Simulation summary

YbOs2Si2 in I4/mmm, Ga substituting for Si, 1 in 10 by DFT (PBEsol) => ΔE_sub 1.3 eV
GaAl5As4Sb2 in P2, Be substituting for Al (site 1 of 3), 1 in 10 by PBEsol+D3(BJ) (remark: doubtful: it includes the strain energy of another functional's geometry) => ΔE_sub 1.0 eV
1T-titanium disulfide, antimony substitutional on titanium (Sb_Ti), 1/9 substitution by DFT-LDA (remark: doubtful: it includes the strain energy of another functional's geometry) => ΔE_sub 4.0 eV
V3S4 (trivanadium tetrasulfide) in No. 176, chlorine substitutional on sulfur (Cl_S) (4-fold site), 1/16 substitution by DFT (PBEsol) => ΔE_sub 0.4 eV
Pt2Cu in No. 156, silver substitutional on copper (Ag_Cu) (next to 3 Cu and 9 Pt), 1/12 substitution by HSE06 hybrid DFT (remark: doubtful: it includes the strain energy of another functional's geometry) => ΔE_sub 0.5 eV
W3S4Te2 in No. 8, molybdenum substitutional on tungsten (Mo_W) (next to 5 S and 1 Te), 1/9 substitution by HSE06+D3(BJ) (remark: doubtful: it includes the strain energy of another functional's geometry) => ΔE_sub -0.3 eV
BaCuBiTe3 in No. 2, antimony substitutional on bismuth (Sb_Bi), 1/6 substitution by DFT (PBEsol) => ΔE_sub 0.3 eV
La2PdCu3As4 in No. 21, lithium substitutional on copper (Li_Cu) (4-fold site), 1/9 substitution by DFT (PBEsol) => ΔE_sub -1.0 eV
Na3TeF in No. 221, sulfur substitutional on tellurium (S_Te), 1/8 substitution by MACE-MPA-0 (machine-learned potential) => ΔE_sub 0.2 eV
hexagonal LaBr3 in P63/m, Cl substituting for Br, 1 in 18 by MACE-MPA-0+D3(BJ) (machine-learned potential) => ΔE_sub -0.4 eV
cubic double perovskite strontium aluminum tantalate, hydrogen substitutional on oxygen (H_O), 1/24 substitution by r2SCAN meta-GGA => ΔE_sub 6.4 eV
wolframite-type nickel molybdate, tantalum substitutional on nickel (Ta_Ni), 1/4 substitution by DFT (PBEsol) (remark: not the ground state) => ΔE_sub -5.0 eV
TiCuAl in No. 107, silver substitutional on copper (Ag_Cu), 1/9 substitution by optB88-vdW (remark: doubtful: it includes the strain energy of another functional's geometry) => ΔE_sub 0.6 eV
Rb2BaSn2Se4 in No. 12, phosphorus substitutional on selenium (P_Se) (6-fold site), 1/12 substitution by DFT (PBEsol) => ΔE_sub 1.8 eV
CuBC4N4 (copper(I) tetracyanoborate) in No. 215, zinc substitutional on nitrogen (Zn_N), 1/16 substitution by HSE06 hybrid DFT => ΔE_sub 5.2 eV
SrLu2O4 (strontium lutetium oxide) in No. 63, calcium substitutional on strontium (Ca_Sr), 1/4 substitution by DFT (PBEsol) => ΔE_sub -0.2 eV
low-temperature triclinic iridium ditelluride, antimony substitutional on tellurium (Sb_Te) (site 3 of 5), 1/30 substitution by TM (remark: doubtful: it includes the strain energy of another functional's geometry) => ΔE_sub 0.2 eV
Sc4STe5 in No. 2, selenium substitutional on tellurium (Se_Te) (site 1 of 3), 1/15 substitution by r²SCAN+SOC (remark: doubtful: it includes the strain energy of another functional's geometry) => ΔE_sub -0.8 eV
Ca2RuIrSn4 in Amm2, Ag substituting for Ir, 1 in 4 by SevenNet-0 (machine-learned potential) (remark: doubtful: it relaxed to a cell whose proportions differ from the given one's by over 8%) => ΔE_sub 0.6 eV
MnGaGe in No. 129, titanium substitutional on manganese (Ti_Mn), 1/8 substitution by PET-OMat-S (machine-learned potential) => ΔE_sub -0.5 eV
Ga2Al4N3P3 in P3m1, Sn substituting for P (next to 4 Ga), 1 in 12 by r2SCAN meta-GGA (remark: doubtful) => ΔE_sub 2.8 eV
LaMnGe in No. 129, indium substitutional on germanium (In_Ge), 1/8 substitution by DFT (PBEsol) => ΔE_sub 1.5 eV
Pd5Cu5B2 in No. 216, oxygen substitutional on boron (O_B), 1/4 substitution by r2SCAN meta-GGA => ΔE_sub 0.3 eV
PdWP2 in No. 194, selenium substitutional on phosphorus (Se_P), 1/16 substitution by SevenNet-0 (machine-learned potential) => ΔE_sub 0.4 eV
chalcopyrite magnesium silicon phosphide, ruthenium substitutional on magnesium (Ru_Mg), 1/10 substitution by PET-OMat-S (machine-learned potential) => ΔE_sub 2.1 eV
Mo2GaC MAX phase in No. 194, niobium substitutional on molybdenum (Nb_Mo), 1/16 substitution by HSE06 hybrid DFT => ΔE_sub -1.1 eV
CrV2WN4 in P-6m2, O substituting for N (next to 3 V and 3 W), 1 in 16 by vdW-DF-cx (remark: doubtful: it includes the strain energy of another functional's geometry) => ΔE_sub 0.1 eV
Hf3Ge2 in P4/mbm, Mn substituting for Ge, 1 in 12 by HSE06 hybrid DFT (remark: doubtful: it includes the strain energy of another functional's geometry) => ΔE_sub 2.6 eV
In5Ga3Te2Se6 in P1, Sn substituting for In (site 1 of 5), 1 in 10 by HSE06+D3(BJ) (remark: doubtful: it includes the strain energy of another functional's geometry) => ΔE_sub 1.4 eV
HfZrSn2Se8 in No. 164, iodine substitutional on selenium (I_Se) (site 2 of 4), 1/24 substitution by HSE06+D3(BJ) (remark: doubtful: it includes the strain energy of another functional's geometry) => ΔE_sub 0.2 eV
rock salt gallium nitride, calcium substitutional on gallium (Ca_Ga), 1/16 substitution by HSE06 hybrid DFT (remark: doubtful: it includes the strain energy of another functional's geometry) => ΔE_sub 0.5 eV
Te4O9 in No. 148, niobium substitutional on tellurium (Nb_Te) (6-fold site), 1/8 substitution by DFT (PBEsol) (remark: doubtful: it includes the strain energy of another functional's geometry) => ΔE_sub -5.6 eV